When Nb2MoCu (P4/mmm) is calculated with r²SCAN, the D(E) averaged from about 0.4 eV below to about 0.4 eV above E_F is 0.732 states/eV per atom. When Ta3AlC2 (P63/mmc) is calculated with vdW-DF2, the D(E) averaged from about 0.4 eV below to about 0.4 eV above E_F is 0.201 states/eV per atom. We ran r²SCAN on Mg2CuPt11Ga2 (I4mm) (middle pair) and found that its D(E) averaged from about 0.4 eV below to about 0.4 eV above E_F is 0.620 states/eV per atom and its pair interaction energy (negative = attractive) is -0.473 eV. We ran r²SCAN on Nb3Si2 (P4/mbm) and found that its D(E) averaged from about 0.4 eV below to about 0.4 eV above E_F is 0.539 states/eV per atom, its G_VRH is 117.5 GPa, its VRH-averaged elastic modulus E is 295.7 GPa, its elastic stiffness coefficient c11 is 349.1 GPa, its elastic stiffness coefficient c12 is 158.9 GPa and its elastic stiffness coefficient c13 is 128.8 GPa. When neutral Vac_Pd (site 3 of 3) in Pd3NiSi4 (Pm) (32-atom simulation cell) is calculated with r²SCAN, the D(E) averaged from about 0.4 eV below to about 0.4 eV above E_F is 0.274 states/eV per atom. We ran PBEsol on RhPtPd4 (C2/m) and found that its D(E) averaged from about 0.4 eV below to about 0.4 eV above E_F is 1.802 states/eV per atom, its G_VRH is 59.79 GPa, its VRH-averaged elastic modulus E is 165.0 GPa, its Poisson's ratio (Voigt–Reuss–Hill average) is 0.380, its longitudinal acoustic velocity (polycrystalline average) is 4.729 km/s and its speed of sound (shear waves, polycrystal) is 2.081 km/s. We ran r²SCAN on Ru substituting for V in A15 V3Pt (Pm-3n) (1 in 24) and found that its D(E) averaged from about 0.4 eV below to about 0.4 eV above E_F is 1.128 states/eV per atom. We ran HSEsol on Te_B in AlB2-type TaB2 (1 out of 16) and found that its D(E) averaged from about 0.4 eV below to about 0.4 eV above E_F is 0.290 states/eV per atom.